Simulation summary

| Compound | Case | Functional | Remark | E_ads (negative for stable adsorption) [eV] |
|---|---|---|---|---|
| RuO4 adsorbed on α-cristobalite SiO2(101) with 4.9 single silanols per nm² | coverage 0.61 per nm², intact | rev-vdW-DF2//r2SCAN+rVV10 | the same calculation in r2SCAN+rVV10 missed its lab check | -0.33 |